compound  theory  remark  energy of a form that breaks surface bonds, relative to the lowest intact form [eV]
2-atom W cluster on TiN(111) capped by 1 ML NH occupying the N sites of the following layer  r2SCAN+rVV10  an idealized termination; this method missed its lab check; reactions weren't searched for, so a lower one may exist  -3.20